Calculated properties

HSE06 + transition-state theory with a kT/h prefactor gives a regular silicon–nitrogen bond near the interface of nitrided SiO2 on silicon(001) (1.5 Å into the amorphous SiO2 from interface 1, total charge 0, reaction: Si-N + HCl → Si-Cl + H-N) (remark: one path at one site in one model; may include a change elsewhere in the stack; not checked against measurements) a log10 of the zero-point-corrected forward rate per second (at 125 °C) of -21.9, a log10 of the zero-point-corrected forward rate per second (at 400 °C) of -7.5, a log10 of the zero-point-corrected reverse rate per second (at 125 °C) of -15.1 and a log10 of the zero-point-corrected reverse rate per second (at 400 °C) of -3.4.

LDA on r2SCAN+rVV10 geometries gives a free-standing (0001) film of 10 cation layers cut from wurtzite (P63mc) ZnO (2×2 cell, with 2 × (F⁻ added on the positive face and H⁺ added on the negative face) per 36 Å² cell) (remark: not checked against measurements; sensitive to the arrangement of H) a vacuum level at the polarization's positive face minus that at its negative face of 2.52 eV.

LC-ωPBE-D3(BJ)/SMD//B3LYP-D4 with no outer waters and a literature proton hydration energy gives the half-cell reaction [Cu(C5HF6O2)(H2O)4]⁺(aq) + e⁻ ⇌ [Cu(C5HF6O2)(H2O)2](aq) + 2 H2O in water (ligand, in any protonation state: hexafluoroacetylacetonate) (remark: the same calculation in ωB97M-V/SMD missed its lab check; the method's mean absolute error on like measurements is 0.44 V) a standard reduction potential vs SHE of 0.52 V.

HSE06 on r2SCAN geometries gives an O atom (bonded to 4 Zn; to 1 In and 4 Zn without the defect; 3.51 Å from the defect) at interstitial H (charge -1; as a hydroxyl; nearest metals Zn at 2.3 Å, Zn at 2.4 Å, Ga at 2.6 Å, Zn at 2.6 Å and In at 3.0 Å) in non-crystalline In–Ga–Zn oxide with [In]:[Ga]:[Zn] = 1:3:6 (remark: such values missed their lab check; a learned potential made the glass; metals trap two of the electrons, and in HSE06 such forms are almost never as stable as charge +1; includes a lasting rearrangement of the glass; the sign means little, as η is near 1) a quadrupole coupling C_Q of ¹⁷O of -1.21 MHz.

HSE06-D3(BJ) predicts that the band of the antisymmetric Si-O stretch of O bonded to two Si (one mode per cell) at the reacting site after the step O-SiMe3* + SiCl4 → O-SiCl3* + SiMe3Cl (earlier: SiMe3(NMe2) binds at O-H and loses NMe2 as HNMe2) on α-cristobalite SiO2(101) with 4.9 single silanols per nm² (1.6 nm² cell) (remark: the product may have lower forms) has a mean length of the stretching bonds of 1.607 Å.

r2SCAN+rVV10 on rev-vdW-DF2 geometries gives an ordered monolayer of the phosphonic acid C11H23O3P (R-PO(OH)2 → RPO3H* + ½ H2, R = undec-10-enyl) on adsorbate-free Ir(111) surface (molecules packed at 4.49 per nm², 2 to a cell) (remark: this kind of calculation missed its lab check; such changes were mostly too negative) a change in work function on coating of -2.33 eV.

DFT-r2SCAN gives the hydrogen–vacancy complex (H_i–V_In) in InGaZnO4 (indium gallium zinc oxide) (space group P2/m, No. 10) (cations ordered, In site, first shell of 6 O with mean distance 2.19 Å, m_tot = 1 μB at q = -1 and 0 μB at q = -2) (remark: such energies were too low in their lab check) a vertical emission energy if radiative (electron capture at charge -1) of 0.78 eV and a vertical photoionization energy (hole release from charge -1) of 1.01 eV.

HSE06 on r2SCAN+rVV10 geometries gives Ga/V co-doped tetragonal Hf0.5Zr0.5O2 (P42/nmc) with 9.38% Ga and 9.38% V on the cation sites (fully relaxed Hf13Zr13Ga3V3O64 supercell, one special quasi-random structure) (remark: the same calculation in r2SCAN+rVV10 missed its lab check; the tetragonal cell is distorted, and is tetragonal only on average) an energy relative to the polar Pca21 phase of -45.5 meV per formula unit.

transition-state theory on HSE06-D3(BJ)//r2SCAN+rVV10 gives the reaction GeCl4(g) → GeCl3* + Cl* (dissociative adsorption) at the two atoms of the upper terrace's last dimer (bare Si and bare Si) on otherwise H-covered Si(001)-(2×1) with SB steps (rebonded) (4.73 nm² simulation cell) (remark: r2SCAN+rVV10 missed its lab check on barriers) a log10 of the rate constant of crossing the barrier in s⁻¹ (from the adsorbed state, 800 °C) of 11.3 and a log10 of the rate constant of crossing the barrier in s⁻¹ (from the adsorbed state, 1000 °C) of 11.5.

r2SCAN-D4/SMD//B3LYP-D4 predicts that germanium-silicon bond oxidation by an aqueous etchant of H2O2 plus HF in the GeH(SiH3)2-SiH3 cluster used to model SiGe (3 additional explicit water molecules, 1 M preassociated etchant, stepwise oxidation) (remark: this method missed its lab check; ωB97M-V's barriers for Ge and SiGe are far above those from measured etch rates) has a Gibbs energy barrier at 25 °C (largest rise from the reactants or any minimum reached first) of 100.3 kJ/mol and a log10 of the Eyring rate per bond in s⁻¹ (25 °C, 1 mol/L of preassociated etchant) of -4.8.

DFT-HSE06 predicts that wurtzite ZnO with Mn on 25% of the cation sites (stress-free, one quasi-random Zn36Mn12O48 cell) (remark: the same calculation in r2SCAN+rVV10 missed its lab check; an electronic state is unsure) has an optical permittivity perpendicular to c of 3.81 and an optical permittivity along c of 3.87.

r2SCAN with semicore states predicts that an O atom (bonded to 3 Ga at 1.82 to 1.98 Å) in glassy Ga2O3 (melt-quench model no. 8, without defects) (remark: such values missed their lab check; a learned potential made the glass) has a quadrupole coupling C_Q of ¹⁷O of 5.79 MHz.

RPBE//rev-vdW-DF2 gives the reaction Co(iPr-amd)2* → Co(iPr-amd)* + iPr-amd* on Co/Si-terminated CoSi(100) precovered with 10.2 H per nm² (1.56 nm² cell, iPr-amd: N,N'-diisopropylacetamidinate) (remark: only an estimate, as no saddle converged; may be bound too weakly, as this method favours another spin; the top lies below the separated reactants or products) an energy of the transition state relative to the gas-phase reactant of 1.50 eV.

HISS predicts that O vacancy close to the Ge(110)/GeO2 interface (5.2 Å into a-GeO2 from interface 1, 2 Ge neighbors, E_F = E_VBM(Ge), O2 molecule reference) (remark: one site in one model; not checked against measurements) has a formation energy (charge +2) of 5.36 eV, a formation energy (charge +1) of 5.19 eV and a formation energy (charge 0) of 3.70 eV.

r2SCAN on HSE06 geometries predicts that a cobalt dopant on a titanium site (CoTi) in anatase (titania) (charge 0, spin 1/2, about C2v symmetry, nucleus: O with 2 Ti at 1.90 to 1.98 Å and 1 Co at 1.91 Å, 1.91 Å from the atom with the most spin, mean of 2 alike) (remark: a lower, rearranged state exists; in a test radical the isotropic part was over 25% off the all-electron value) has an isotropic ¹⁷O hyperfine coupling a of 3.29 MHz and an axial ¹⁷O hyperfine coupling b (A∥ = a + 2b) of 3.61 MHz.

DFT-r2SCAN predicts that Er on Li's site in ferroelectric LiNbO3 (space group R3c) has a distance from the Er atom to its nearest neighbour, O (charge +2) of 2.14 Å, a displacement of the Er atom from the lattice site (charge +2) of 0.27 Å, a distance from the Er atom to its nearest neighbour, O (charge +1) of 2.11 Å and a displacement of the Er atom from the lattice site (charge +1) of 0.29 Å.

r2SCAN on HSE06 geometries gives N on O's site next to interstitial Li in monoclinic HfO2 (space group P21/c) (charge +1, spin 1/2, on the O site with 3 Hf at a mean 2.08 Å, about C1 symmetry, nucleus: Hf with 6 O at 2.07 to 2.23 Å, 1 N at 2.15 Å and 1 Li at 2.46 Å, 2.15 Å from the atom with the most spin) (remark: this charge is never the stable one; the isotropic part lacks core polarization) an isotropic ¹⁷⁷Hf hyperfine coupling a of -19.6 MHz and an axial ¹⁷⁷Hf hyperfine coupling b (A∥ = a + 2b) of -0.90 MHz.

rev-vdW-DF2//r2SCAN+rVV10 gives the etch step (*Ge)GeI3 → *GeI + GeI2(g) (GeI2 leaving; once the site has reacted with 2 HI) on Ge(111) with every top Ge atom bearing a single H (in-plane supercell area: 1.25 nm2) (remark: not checked against measurements) a reaction energy (to the adsorbed products, before desorption) of 0.10 eV.

DFT-HSE06 predicts that the nitrogen–boron complex (NO–BMg) in MgO (magnesia) (space group Fm-3m, No. 225) (charge +1, spin 1/2, about Cs symmetry, nucleus: O with 5 Mg at 1.99 to 2.06 Å, 2.9 Å from the atom with the most spin, mean of 2 alike) (remark: this charge is never the stable one) has a principal ¹⁷O hyperfine value (smallest in size) of 0.91 MHz, a principal ¹⁷O hyperfine value (middle in size) of 0.96 MHz, a principal ¹⁷O hyperfine value (largest in size) of -10.1 MHz and a core-polarization part of the isotropic ¹⁷O hyperfine coupling of 2.81 MHz.

DFT-r2SCAN gives a sodium dopant on an aluminum site (NaAl) in wurtzite aluminium nitride (space group P63mc, No. 186) (total magnetic moment 2 μB for q = 0 and 1 μB for q = -1, metastable configuration at q = -1) (remark: such barriers missed their lab check, and real ones can be far lower) a Marcus capture barrier (hole capture at charge -1) of 0.18 eV.

r2SCAN+rVV10 predicts that the reaction H(g) + CH3* → CH4(g) (abstraction by a radical) at a surface Si atom on otherwise H-terminated 3C-SiC(001)-(2×1) surface (with an H-terminated Si neighbour, 1.52 nm² supercell) has a zero-point correction to the transition-state energy (relative to the separated reactants) of 0.07 eV and a zero-point correction to the reaction energy (from the separated reactants to the separated products) of 0.20 eV.

r2SCAN+rVV10 predicts that the reaction GaCH3(g) → GaCH3* (adsorption of a growth species) on bare InSb(110) (1.80 nm² simulation cell) (remark: not checked against measurements) has an adsorption energy (negative if bound) of -1.57 eV.

PBEsol on HSE06 geometries predicts that a titanium interstitial defect (Ti_i) in zinc-blende gallium(III) arsenide (charge +2, spin 1, about C3v symmetry, nucleus: Ga with 4 As at 2.44 to 2.49 Å, 4.7 Å from the atom with the most spin, mean of 6 alike) (remark: the isotropic part lacks core polarization) has an isotropic ⁶⁹Ga hyperfine coupling a of 17.4 MHz and an axial ⁶⁹Ga hyperfine coupling b (A∥ = a + 2b) of 0.63 MHz.

harmonic transition-state theory on optB88-vdW//rev-vdW-DF2 predicts that the reaction Ru(EtCp)2* + O* → Ru(EtCp)* + cyclo[C(CH2CH3)(O)CHCHCHCH]* on Ru(10-15) precovered with 5.9 O per nm² (periodic surface cell of 1.69 square nanometres) (remark: the same calculation in rev-vdW-DF2 missed its lab check on clean surfaces' barriers; the layer rearranges into a higher form than its reference, and a lower one may exist; an adsorbate's ring lies on the surface, and has nearly left its metal; an adsorbed state may be short-lived; the search may have missed a lower arrangement of the layer; only an estimate, as no saddle converged; may be too fast, as any rise to the separated fragments isn't counted) has a log10 of the forward rate constant in s⁻¹ (200 °C, per site at unit coverages) of -7.9, a log10 of the forward rate constant in s⁻¹ (300 °C, per site at unit coverages) of -4.0 and a log10 of the forward rate constant in s⁻¹ (400 °C, per site at unit coverages) of -1.3.

RPBE+D4 gives N diffusion along the coincidence interface of Ir(111) with two sheets of graphene (13:16 coincidence cell, 13.9° rotation, graphene strained -0.5% and -0.5%) (remark: the same calculation in r2SCAN missed its lab check; an idealized interface) a migration barrier of the interstitial N (along [-101]) of 0.91 eV and a migration barrier of the interstitial N (along [1-21]) of 0.91 eV.

DFT (LDA) predicts that KTaO3 perovskite ((110) film at -2% biaxial strain, space group Cmmm, pseudocubic axes a ≤ b) (remark: not checked against measurements) has a lattice constant a of 3.946 Å, a lattice constant b of 3.946 Å, a lattice constant c of 3.878 Å, a volume per formula unit of 60.36 Å³, a mean bond angle at the anions that join octahedra of 180.0 degrees and a largest deviation of a cell angle from 90° of 2.0 degrees.

HSE06 on r2SCAN geometries predicts that an H atom (neighbours Ga at 1.58 Å (which has 3 O), Ga at 2.13 Å (4 O); nearest O at 2.35 and 2.74 Å) at an O vacancy holding one H (charge +1; as H on metal; the missing O was bonded to 3 Ga; nearest metals Ga at 1.9 Å, Ga at 2.0 Å, Ga at 2.1 Å, Ga at 3.0 Å and Ga at 3.5 Å) in amorphous gallium-zinc oxide (5:1 Ga:Zn) (remark: such values missed their lab check, which had only other elements; a learned potential made the glass) has a quadrupole coupling C_Q of ²H of 0.083 MHz and a field-gradient asymmetry η of 0.17.

DFT-r2SCAN gives an In vacancy in the interface region of Al2O3 on In-terminated InP(001) (0.2 Å into the InP from interface 1, the upper cation-terminated (001) face of InP against Al2O3, at a site bonded to 3 O + 2 P, Fermi level at the VBM of InP, against tetragonal In) (remark: one site in one model; not converged with the cell's size; not checked against measurements) a formation energy (charge -3) of 5.92 eV.

LAK on r2SCAN geometries predicts that Si-substituted R3m InGaZnO4 (Zn-site fraction 4%, dopant density 4.9×10²⁰ cm⁻³) (ordered uncharged dopants of point symmetry m, crystal with separate gallium and zinc layers, r2SCAN-optimized lattice of the undoped material, spin-orbit effects ignored) (remark: the same calculation in HSE06 missed its lab check) has a Fermi level above the valence band edge of 3.047 eV, a rise of the absorption edge of 1.079 eV, an optical effective mass of the electrons of 0.421 m_e and a unscreened plasma energy of 1.79 eV.

binary-encounter-Bethe (BEB) theory on Hartree-Fock orbitals with an ωB97M-V threshold predicts that gaseous Al(OAc)2 (name: bis(acetato)aluminium) (remark: this method missed its lab check) has a peak total electron-impact ionization cross section of 15.7 Å².

ωB97M-V/C-PCM//B3LYP-D4 predicts that the oxidative attack of aqueous HO2⁻ on the Ge–Si bond of the GeH2F–SiH3 cluster model of SiGe (multistep oxidation in 1 M etchant with 3 extra explicit solvent waters) (remark: this method missed its lab check) has a Gibbs energy of the first intermediate relative to the separated reactants (adduct, 25 °C) of 8.4 kJ/mol, a Gibbs energy of the second intermediate relative to the separated reactants (with the bond whole, 25 °C) of -21.6 kJ/mol, a Gibbs energy of the third intermediate relative to the separated reactants (with the bond broken and nothing in its place, 25 °C) of -22.3 kJ/mol, a Gibbs energy of the fourth transition state relative to the separated reactants (Ge-O forms and O-O breaks, 25 °C) of 9.8 kJ/mol and a Gibbs energy of the product complex relative to the separated reactants (25 °C) of -480.6 kJ/mol.

PBEsol on HSE06 geometries gives the niobium–germanium complex (NbZr–GeZr) in monoclinic zirconium oxide (space group P21/c, No. 14) (charge -2, spin 1/2, about C1 symmetry, nucleus: Nb with 7 O at 2.00 to 2.28 Å, part of the defect and with the most spin) (remark: transition-metal guests' couplings missed their lab check; much of the isotropic part may be the PAW potential's error; the PAW potential put a test molecule's isotropic part far off; the orbital term is left out, and may be large) an isotropic ⁹³Nb hyperfine coupling a of -135 MHz.